Simulation summary

SnSi3O8 [Immm], Ga substituting for Si (6-fold site), 8.33% Ga
functional: DFT (PBE)
theoretical max. energy gap near EF: 3.159 eV
theoretical E_gap (HOMO-LUMO): 0.000 eV

Al2NP [No. 166], germanium-on-phosphorus substitution, 1/7 substitution
functional: DFT (r2SCAN)
unit-cell parameter a: 3.141 Å
unit-cell parameter c: 16.74 Å
average of the 6 shortest interatomic distances from the doping site: 2.515 Å
volume change per atom: 1.006 %

Ga5AlP6 [Cm], (010) surface, 17.3 Å film
functional: DFT (PBE)
E_vac − E_CBM: 4.34 eV

hafnium silicon telluride(100) slab [No. 129], film thickness 9.1 Å
functional: WC
workfunction: 4.25 eV

ordered PtGe0.5Si0.5 [No. 26], neutral interstitial germanium, 32-atom supercell
functional: DFT (r2SCAN)
density of states N(E) averaged over approximately EF ± 0.4 eV: 0.263 states/eV per atom

Pb3S2Se [P-3m1], (10-10) surface, 14.6 Å film
functional: DFT (PBEsol)
surface formation energy: 0.45 J/m²

Co-Pt-Ni compound CoPt2Ni [No. 47], (110) facet, film thickness 4.3 Å
functional: BLYP
workfunction: 4.77 eV

Cr2SOBr2, sheet
functional: rev-vdW-DF2
largest local spin magnetic moment μ_spin: 2.995 μB